{"formula": "CrPt4Cu3", "sg": "C2/m", "case": "Au substituting for Cu (next to 4 Cr and 8 Pt), 1 in 12", "xc": "HSE06", "remark": "doubtful: the average over energy may be far from the value at the Fermi level itself, and can even change the other way", "spin polarisation in the vicinity of the Fermi level [%]": 16.44}
{"formula": "LaSc₃N₂O₃", "sg": "Cm, #8", "xc": "PBEsol", "volume [A^3/atom]": 14}
{"formula": "Sr2IrNiO6", "sg": "I4/m", "case": "(100) surface, 8.2 Å film", "xc": "r²SCAN", "DOS near E_F (about ±0.2 eV) [states/eV per atom]": 0.246, "spin polarisation in the vicinity of the Fermi level [%]": -4.17, "maximum atom-resolved spin moment [μ_B]": 1.613}
{"formula": "Sn₆GeSi₃", "sg": "R3m, #160", "xc": "PBEsol", "remark": "doubtful: it relaxed to a cell whose proportions differ from the given one's by over 8%", "DOS near E_F (about ±0.4 eV) [states/eV per atom]": 0.164}